LaAgOSe (space group P4/nmm, No. 129); MACE-MPA-0 (machine-learned potential) (remark: without LO-TO splitting); ω_max(Γ) 423 cm-1
Y8IrZn2 (space group C2/m); GGA-PBEsol (remark: without LO-TO splitting); ω_max(Γ) 182 cm-1
Ca2MgAg3 (space group P-3m1); PET-OMAD-S (machine-learned potential) (remark: without LO-TO splitting); ω_max(Γ) 213 cm-1
Ta3Mo5 (space group I4mm, No. 107); EAM (force field) (remark: without LO-TO splitting); ω_max(Γ) 258 cm-1